Simulation summary

DFT (r2SCAN) predicts that an O atom (bonded to 2 In and 1 Ga; 2.15 Å from the defect) at interstitial H (charge -1; as a hydroxyl; nearest metals In at 2.5 Å, Ga at 2.5 Å, Ga at 2.6 Å, Zn at 2.6 Å and In at 3.1 Å) in amorphous InGaZnO4 with a low mass density of 5.53 g cm⁻³ (remark: such values missed their lab check; a learned potential made the glass; metals trap two of the electrons, and in HSE06 such forms are almost never as stable as charge +1; includes a lasting rearrangement of the glass) has a quadrupole coupling C_Q of ¹⁷O of 5.44 MHz and a field-gradient asymmetry η of 0.64.